We ran BEEF-vdW on Si2Ta3Zr in Fmm2, #42 and found that its formation energy is -0.59 eV per atom.